Within DFT-r2SCAN, PtLaAsF (P4/nmm) is found to have a computed band gap of 0.00 eV.